orthorhombic ordered In0.25Ga0.5Al0.25As (No. 25), (001) biaxial strain, ε = -1.6% / PET-OMAD-S (machine-learned potential) / energy difference ΔE with respect to the unstrained lattice: 3.448 meV atom⁻¹ / avg. in-plane stress (+ = tension): -1.462 GPa
B2 AlIr, (110) biaxial strain, ε = +0.75% / MACE-MPA-0 (machine-learned potential) / energy difference ΔE with respect to the unstrained lattice: 2.058 meV atom⁻¹ / avg. in-plane stress (+ = tension): 3.155 GPa
3R-MoTe2, (0001) biaxial strain, ε = +3% / rev-vdW-DF2 / energy difference ΔE with respect to the unstrained lattice: 19.33 meV atom⁻¹ / avg. in-plane stress (+ = tension): 3.921 GPa
zincblende AlAs, applied [001]–[110] shear of +4.5% / GFN1-xTB (tight binding) / energy difference ΔE with respect to the unstrained lattice: 5.190 meV atom⁻¹ / shear stress: 1.708 GPa
YVO4 (I41/amd), -4.5% biaxial strain in the (001) plane, other dimensions held / TM / energy difference ΔE with respect to the unstrained lattice: 61.97 meV atom⁻¹ / avg. in-plane stress (+ = tension): -18.29 GPa
trigonal SZn (No. 156), (11-20) biaxial strain, ε = +1% / Stillinger-Weber (force field) / energy difference ΔE with respect to the unstrained lattice: 1.180 meV atom⁻¹ / avg. in-plane stress (+ = tension): 0.947 GPa
rock-salt InN (Fm-3m), +1% uniaxial strain along [111] / PET-OMAD-S (machine-learned potential) / energy difference ΔE with respect to the unstrained lattice: 1.140 meV atom⁻¹ / uniaxial stress σ (positive in tension): 2.903 GPa
RuNiAgAl2 (I4mm), +2.25% biaxial strain in the (001) plane, other dimensions held / r²SCAN+rVV10 / energy difference ΔE with respect to the unstrained lattice: 15.82 meV atom⁻¹ / avg. in-plane stress (+ = tension): 7.941 GPa
tetragonal ordered GaP0.2As0.8 (No. 119), (001) biaxial strain, ε = +0.8% / GGA-PBEsol / energy difference ΔE with respect to the unstrained lattice: 1.033 meV atom⁻¹ / avg. in-plane stress (+ = tension): 0.926 GPa
L12 Pd3Sn (No. 221), (111) biaxial strain, ε = +1.5% / GGA-PBEsol / energy difference ΔE with respect to the unstrained lattice: 6.285 meV atom⁻¹ / avg. in-plane stress (+ = tension): 4.134 GPa
trigonal ordered In0.5Ga0.5P0.5As0.5 (No. 156), (10-10) biaxial strain, ε = +0.8% / GFN1-xTB (tight binding) / energy difference ΔE with respect to the unstrained lattice: 1.167 meV atom⁻¹ / avg. in-plane stress (+ = tension): 0.954 GPa
trigonal CaI6RbSb (No. 149), under biaxial strain of +1.5% in the (0001) plane, other dimensions fixed / PET-OMAD-S (machine-learned potential) / energy difference ΔE with respect to the unstrained lattice: 1.892 meV atom⁻¹ / avg. in-plane stress (+ = tension): 0.419 GPa
monoclinic ordered Zr0.5Ti0.5Te2 (No. 10), -2% [001] uniaxial strain / rVV10 / energy difference ΔE with respect to the unstrained lattice: 2.576 meV atom⁻¹ / uniaxial stress σ (positive in tension): -1.386 GPa
orthorhombic Al2GaN3 (No. 71), (010) biaxial strain, ε = +0.75% / MACE-MPA-0 (machine-learned potential) / energy difference ΔE with respect to the unstrained lattice: 0.993 meV atom⁻¹ / avg. in-plane stress (+ = tension): 2.354 GPa
monoclinic ordered Cd0.25Hg0.25Zn0.5Se (No. 8), under uniaxial strain of +2% in the [100] direction, other dimensions fixed / GGA-PBEsol / energy difference ΔE with respect to the unstrained lattice: 2.714 meV atom⁻¹ / uniaxial stress σ (positive in tension): 1.702 GPa
wurtzite ZnTe (P63mc), +5.4% shear strain between [1-100] and [11-20] / GGA-PBEsol / energy difference ΔE with respect to the unstrained lattice: 5.962 meV atom⁻¹ / shear stress: 1.258 GPa
Al2O4Zn spinel (No. 227), (001) biaxial strain, ε = -1.5% / PET-MAD-S 1.6 (machine-learned potential) / energy difference ΔE with respect to the unstrained lattice: 3.846 meV atom⁻¹ / avg. in-plane stress (+ = tension): -4.425 GPa
trigonal GaIn2SeTe2 (No. 164), under biaxial strain of +3% in the (11-20) plane, other dimensions fixed / r²SCAN+SOC / energy difference ΔE with respect to the unstrained lattice: 15.15 meV atom⁻¹ / avg. in-plane stress (+ = tension): 2.783 GPa
cubic AuGaTi (No. 216), (001) biaxial strain, ε = -2.4% / MS2 / energy difference ΔE with respect to the unstrained lattice: 10.13 meV atom⁻¹ / avg. in-plane stress (+ = tension): -3.445 GPa
Cd3HgSTe3 (P3m1), -1% uniaxial strain along [11-20] / r²SCAN+D4+SOC / energy difference ΔE with respect to the unstrained lattice: 0.395 meV atom⁻¹ / uniaxial stress σ (positive in tension): -0.391 GPa
orthorhombic ordered Ge0.25Si0.75 (No. 59), (001) biaxial strain, ε = -1.5% / GGA-PBEsol / energy difference ΔE with respect to the unstrained lattice: 4.785 meV atom⁻¹ / avg. in-plane stress (+ = tension): -2.522 GPa
L21 AlCo2Mn, (001) biaxial strain, ε = -0.8% / MACE-MPA-0 (machine-learned potential) / energy difference ΔE with respect to the unstrained lattice: 1.166 meV atom⁻¹ / avg. in-plane stress (+ = tension): -1.974 GPa
tetragonal BaO2, +1.5% [110] uniaxial strain / r2SCAN meta-GGA / energy difference ΔE with respect to the unstrained lattice: 1.306 meV atom⁻¹ / uniaxial stress σ (positive in tension): 1.869 GPa
triclinic ClCsHORb (No. 1), (001) biaxial strain, ε = +1.5% / GGA-PBEsol / energy difference ΔE with respect to the unstrained lattice: 1.254 meV atom⁻¹ / avg. in-plane stress (+ = tension): 0.498 GPa
orthorhombic CCo2 (No. 58), (001) biaxial strain, ε = -2.25% / PET-OMat-S (machine-learned potential) / energy difference ΔE with respect to the unstrained lattice: 12.01 meV atom⁻¹ / avg. in-plane stress (+ = tension): -9.759 GPa
monoclinic BiO5V (No. 15), (001) biaxial strain, ε = +1.5% / r2SCAN meta-GGA / energy difference ΔE with respect to the unstrained lattice: 1.840 meV atom⁻¹ / avg. in-plane stress (+ = tension): 1.246 GPa
trigonal ordered Sn0.25Si0.25Ge0.5 (No. 156), under uniaxial strain of +4.5% in the [1-100] direction, other dimensions fixed / HSE06 hybrid DFT / energy difference ΔE with respect to the unstrained lattice: 20.44 meV atom⁻¹ / uniaxial stress σ (positive in tension): 5.206 GPa
monoclinic Ge2O7Y2 (No. 12), (001) biaxial strain, ε = -1% / DFT-LDA / energy difference ΔE with respect to the unstrained lattice: 1.590 meV atom⁻¹ / avg. in-plane stress (+ = tension): -1.902 GPa
hexagonal BN, applied [11-20]–[1-100] shear of +4.5% / rVV10 / energy difference ΔE with respect to the unstrained lattice: 19.40 meV atom⁻¹ / shear stress: 15.26 GPa
chalcopyrite CuGaSe2, under uniaxial strain of +1.6% in the [100] direction, other dimensions fixed / GGA-PBEsol / energy difference ΔE with respect to the unstrained lattice: 1.636 meV atom⁻¹ / uniaxial stress σ (positive in tension): 1.512 GPa
In3GaP3As (Cm), -2.4% biaxial strain in the (001) plane / DFT-LDA / energy difference ΔE with respect to the unstrained lattice: 10.61 meV atom⁻¹ / avg. in-plane stress (+ = tension): -3.012 GPa
tetragonal AgCl4Cs5 (No. 139), +1.6% [001] uniaxial strain / PBEsol+D3(BJ) / energy difference ΔE with respect to the unstrained lattice: 1.033 meV atom⁻¹ / uniaxial stress σ (positive in tension): 0.555 GPa